the reaction Si2H6* → 2 SiH3* on Si-terminated tetragonal MoSi2(112) precovered with 3.6 (Cp) per nm² (surface cell area 1.65 nm²) was studied in rev-vdW-DF2 (remark: the barrier may be too high, as the path starts above the reactants' lowest state; the layer rearranges into a higher form than its reference, and a lower one may exist; the search may have missed a lower arrangement of the layer), where its r‡(Si–Si), breaking bond equals 2.72 Å, its abs(ν_imag) at the TS, rigid slab equals 187 cm^-1, its q_ads(TS), net Bader charge equals -0.03 e and its zero-point vibrational energy correction to the forward reaction barrier equals -0.03 eV. the reaction Si3H8* → SiH3SiH2* + SiH3* on Ni/Si-terminated NiSi(111) precovered with 6.9 Cl per nm² (1.16 nm² cell) was studied in rev-vdW-DF2, where its r‡(Si–Si), breaking bond equals 2.75 Å, its abs(ν_imag) at the TS, rigid slab equals 91 cm^-1, its q_ads(TS), net Bader charge equals 0.11 e and its zero-point vibrational energy correction to the forward reaction barrier equals -0.02 eV. decomposition of adsorbed SiCl2SiCl3 to adsorbed SiCl3 and adsorbed SiCl2 on Si/Ti-terminated Ti5Si3(0001) was studied in rev-vdW-DF2 (remark: the program warned about an electronic state), where its r‡(Si–Si), breaking bond equals 2.65 Å, its abs(ν_imag) at the TS, rigid slab equals 60 cm^-1, its q_ads(TS), net Bader charge equals -1.10 e and its zero-point vibrational energy correction to the forward reaction barrier equals -0.02 eV.